When an In atom (bonded to 7 O at 2.14 to 2.36 Å) in amorphous InGaZnO4 (cooled at 270 K/ps) (defect-free, quenched sample 4) is calculated with LAK on r²SCAN geometries (remark: such values missed their lab check, which had only other elements; a learned potential made the glass; the sign means little, as η is near 1), the quadrupole coupling C_Q of ¹¹⁵In is 104 MHz.